[rev-vdW-DF2] GeSi6 in I41/amd, #141, point defect As_Si (site 2 of 3), As doping level: 8.33%: computed ε(lowest unoccupied) − ε(highest occupied) = 0.000 eV
[DFT (PBEsol)] NiCu3Te4 in P-43m, #215, point defect Br_Te, 1/16 substitution: unit-cell edge length a = 5.614 angstrom, average bond length at the dopant site (4 nearest neighbors) = 2.765 angstrom, volumetric strain based on volume per atom = -1.044 %
[r2SCAN meta-GGA] ReBa2LiN4 in P21/m, #11, point defect Lu_Ba (4-fold site), 1/8 substitution: unit-cell edge length a = 6.465 angstrom, unit-cell edge length b = 5.989 angstrom, c-axis length = 7.299 angstrom, average bond length at the dopant site (4 nearest neighbors) = 2.381 angstrom, volumetric strain based on volume per atom = -3.293 %
[r2SCAN meta-GGA] YPd2Sn in P63/mmc, (10-10) surface, 7.8 Å film: average nearest-neighbour interatomic distance = 2.721 angstrom, separation of the film's two opposite outermost atomic planes = 6.218 angstrom, shortest interatomic distance d_min = 2.637 angstrom
[PET-OMat-S (machine-learned potential)] HfAgYS4 in Imma, #74: polycrystalline shear modulus in the Voigt-Reuss-Hill approximation = 22.97 GPa, E_Hill = 61.46 GPa, Voigt-Reuss-Hill Poisson ratio ν_VRH = 0.338
[r2SCAN+SOC] Al4Ag3AuSr2 in C222, #21, point defect Si_Al (site 2 of 3), 1/12 substitution: DOS near E_F (about ±0.4 eV) = 0.425 states/eV per atom
[HSE06 hybrid DFT] Ta4WRu3 in I4/mmm, neutral Ru vacancy (14-fold site), 32-atom cell: DOS near E_F (about ±0.4 eV) = 0.462 states/eV per atom
[DFT (PBEsol)] WRu2Ni2 in Fmm2: Debye temperature from elastic constants = 423.2 K